Computed values

According to r2SCAN meta-GGA, Nb2LiO5 (Cmcm, No. 63) has a magnetic moment of 0.00 Bohr magnetons per atom.

According to DFT (PBEsol), HfK2O3 (Pnma, No. 62) has a magnetic moment of 0.00 Bohr magnetons per atom.

According to r2SCAN meta-GGA, Hf6CN5 (C2/m, No. 12) has a magnetic moment of 0.00 Bohr magnetons per atom.

At the r2SCAN meta-GGA level, TlPbBi (Imm2) shows a magnetic moment of 0.00 Bohr magnetons per atom.

According to r2SCAN meta-GGA, Ga3Co6Fe (P21/m, No. 11) has a magnetic moment of 1.12 Bohr magnetons per atom.

According to r2SCAN meta-GGA, Al3Cu2 (P-3m1, No. 164) has a magnetic moment of 0.00 Bohr magnetons per atom.

At the r2SCAN meta-GGA level, SnGa2CdAs4 (I-42m, No. 121) shows a magnetic moment of 0.00 Bohr magnetons per atom.

According to r2SCAN meta-GGA, IrFe (Pm-3m, No. 221) has a magnetic moment of 0.00 Bohr magnetons per atom.

According to r2SCAN meta-GGA, Zn2Ti5C3 (R-3m, No. 166) has a magnetic moment of 0.00 Bohr magnetons per atom.

At the DFT (PBEsol) level, V5Se4 (I4/m) shows a magnetic moment of 0.00 Bohr magnetons per atom.

According to r2SCAN meta-GGA, SnCaF4 (P4/mmm, No. 123) has a magnetic moment of 0.00 Bohr magnetons per atom.

At the r2SCAN meta-GGA level, In2Ge2O7 (Fd-3m) shows a magnetic moment of 0.00 Bohr magnetons per atom.

At the r2SCAN+rVV10 level, Ba2CaP2 (P21/c) shows a magnetic moment of 0.00 Bohr magnetons per atom.

According to r2SCAN meta-GGA, Ta3HfC4 (Pm-3m, No. 221) has a magnetic moment of 0.00 Bohr magnetons per atom.

According to r2SCAN meta-GGA, YFe4Si2 (Pnnm) has a magnetic moment of 1.31 Bohr magnetons per atom.

At the r2SCAN meta-GGA level, orthorhombic calcium titanate (Pnma, No. 62) shows a magnetic moment of 0.00 Bohr magnetons per atom.

At the r2SCAN+rVV10 level, Ga2GeSe (I-42d) shows a magnetic moment of 0.00 Bohr magnetons per atom.

According to r2SCAN meta-GGA, lanthanum oxytelluride (La2O2Te) (I4/mmm, No. 139) has a magnetic moment of 0.00 Bohr magnetons per atom.

At the r2SCAN meta-GGA level, brannerite-type cadmium metavanadate shows a magnetic moment of 0.00 Bohr magnetons per atom.

According to r2SCAN meta-GGA, AlW3 (Pm-3n, No. 223) has a magnetic moment of 0.00 Bohr magnetons per atom.

At the r2SCAN meta-GGA level, Ta2AlC MAX phase (P63/mmc) shows a magnetic moment of 0.00 Bohr magnetons per atom.

According to r2SCAN meta-GGA, alpha-pentatantalum trisilicide (I4/mcm, No. 140) has a magnetic moment of 0.00 Bohr magnetons per atom.

According to r2SCAN meta-GGA, In3CuSb2Te2 (P-4m2, No. 115) has a magnetic moment of 0.00 Bohr magnetons per atom.

At the r2SCAN meta-GGA level, luzonite AlGa3As4 (P-43m, No. 215) shows a magnetic moment of 0.00 Bohr magnetons per atom.